1. wurtzite zinc oxide, nitrogen incorporated on the oxygen sublattice neighboring an oxygen monovacancy, charge +1, Cs symmetry, local vibrational mode: the 3rd highest of 3 found about its light atoms, mostly of atoms other than the defect's N, in a phonon gap: HSE06 at r2SCAN's lattice (remark: its lab check passed, but had no case like this) harmonic vibrational frequency 284 cm-1
2. amorphous oxide of In and Zn in the atomic ratio 1:2, O atom (bonded to 4 Zn; 2.81 Å from the defect) at an O vacancy (charge +2; the missing O was bonded to 2 In and 2 Zn; nearest metals Zn at 2.3 Å, Zn at 2.3 Å, In at 2.7 Å, In at 3.0 Å and Zn at 3.0 Å): r2SCAN meta-GGA (remark: such values missed their lab check; a learned potential made the glass) nuclear quadrupole coupling constant C_Q of ¹⁷O 3.06 MHz, EFG asymmetry parameter η 0.77
3. monoclinic hafnium oxide in P2₁/c, indium incorporated on the hafnium sublattice neighboring yttrium incorporated on the hafnium sublattice, charge -1, spin 1/2, about C1 symmetry, nucleus: O with 4 Hf at 2.14 to 2.26 Å, 2.69 Å from the atom with the most spin: HSE06 hybrid DFT (remark: this charge is never the stable one) l = 1 component of the spin population in the atom's PAW sphere 0.022 electrons
4. amorphous oxide of In and Ga in the atomic ratio 1:5, Ga atom (bonded to 5 O at 1.92 to 1.96 Å), non-defective cell, melt-quench realization 7: HSE06 on r2SCAN geometries (remark: such values missed their lab check; a learned potential made the glass) nuclear quadrupole coupling constant C_Q of ⁷¹Ga 19.2 MHz